Calculated properties

compound	case	functional	remark	Ta 4f7/2 binding energy shift relative to the substrate peak [eV]
distorted, bare (100) slab of cubic TaN	surface Ta atom (bonded to 5 N, and to 2 F and W of the adsorbate; level with the adsorbate-free surface's top heavy atom) beside intact adsorbed WF6, coverage 0.65 per nm²	PBEsol ΔSCF on r²SCAN+rVV10 geometries	its lab check passed, but had no case like this; the thin slab distorts; the surface is metastable, as it has a lower form; a lower magnetic state wasn't used; the slab is probably too thin, so it may be 0.4 eV off; a bond of the surface opens	0.00